r²SCAN shifted to the HSE06 gap run on Cs2Am(AsO4)2 (I4_1/amd) finished: refractive index in the long-wavelength limit = 1.89, ε_inf = 3.58, refractive index n (λ = 589 nm) = 2.22, long-wavelength Δn = 0.093, birefringence at 589 nm = 0.536, photon energy hν at the 1 per micron onset of direct absorption = 2.03 eV
DFT (r2SCAN) run on Nb12Sn3Sb (Pmmm) finished: CIE L* = 79, redness (a*) = 1, b* (CIELAB color) = 1, C* (CIELAB color) = 2
DFT (r2SCAN) run on Y2TiMnSi2 (P-4m2) finished: plasma frequency ω_p = 2.09 eV, r.m.s. Fermi speed = 2.79 ×10⁵ m/s, ρλ = 33.5 ×10⁻¹⁶ Ω m², minimum plasma energy ħω_p = 1.39 eV, Drude plasma energy (maximum over directions) = 2.36 eV, product of resistivity and electron mean free path along the most favourable axis = 26.8 ×10⁻¹⁶ Ω m²
DFT (r2SCAN) run on CaAu2Al2 (I4/mmm) finished: width of the energy range where the principal components of Re ε differ in sign = 0.00 eV, mean interband ε″ (800–2500 nm) = 30
DFT (r2SCAN) run on Hf3TaAl2C2 (P3m1) finished: interband ε_2 at 3 eV = 15, interband ε_2 at 5 eV = 9.2
r²SCAN+rVV10 run on germanium(II) sulfide (Amm2) finished: Ge 4s partial density of states at the Fermi level per eV per Ge atom = 0.016, Ge 4p partial density of states at the Fermi level per eV per Ge atom = 0.049, S 3p partial density of states at the Fermi level per eV per S atom = 0.029
DFT (r2SCAN) run on Co4Ni8Cu (C2/m) finished: local magnetic moment on Cu = 0.04 μ_B
DFT (r2SCAN) run on TaNbGaC (P63mc) finished: principal component of the electric field gradient at the tantalum site = 8.87 ×10²¹ V/m², EFG asymmetry parameter η at the Ta site = 0.00, size of the Ta NMR quadrupolar coupling C_Q = 680 MHz, Ta NQR frequency ν_NQR (highest line) = 146 MHz, principal component of the electric field gradient at the niobium site = 3.42 ×10²¹ V/m², EFG asymmetry parameter η at the Nb site = 0.00
hybrid DFT (HSE06) run on Mg3Te4O11 (P-1) finished: calculated band gap = 4.16 eV
DFT (r2SCAN) run on Ag2(PF6)F2 (P-3m1) finished: average Bader volume of Ag = 20.2 Å^3, average Bader volume of P = 2.1 Å^3, average Bader volume of F = 13.9 Å^3
r²SCAN+U run on Cu3Cr2O8 (P-1) finished: first-neighbor distance r(Cr–O) = 1.63 angstrom, first-neighbor distance r(Cu–O) = 1.92 angstrom
r²SCAN+rVV10 run on Rb2MgU2Te6 (C2/m) finished: mean atomic volume = 39.0 Å3/atom
DFT (r2SCAN) run on La16Mg3Ni4Al (R3m) finished: first-neighbor distance r(La–Ni) = 2.89 angstrom, Mg–Mg nearest-neighbor distance = 3.07 angstrom, first-neighbor distance r(Mg–Al) = 3.11 angstrom, first-neighbor distance r(La–Al) = 3.36 angstrom, first-neighbor distance r(La–Mg) = 3.49 angstrom
DFT (r2SCAN) run on CaNiSn4 (Cmcm) finished: intensity reflection coefficient at 450 nm = 63 %, intensity reflection coefficient at 550 nm = 64 %, intensity reflection coefficient at 633 nm = 66 %, intensity reflection coefficient at 650 nm = 66 %
r²SCAN+U run on MgNb4VO12 (P1) finished: average Bader volume of Mg = 4.8 Å^3, average Bader volume of Nb = 9.2 Å^3, average Bader volume of V = 9.3 Å^3, average Bader volume of O = 14.0 Å^3
DFT (r2SCAN) run on Sr2PtZn3Ga4 (P-4m2) finished: ρλ product along the least favorable axis = 28.5 ×10⁻¹⁶ Ω m²